Computed values

Br (bromine) [Cmcm, No. 63] / r²SCAN+D3 / calculated VBM–CBM gap 1.61 eV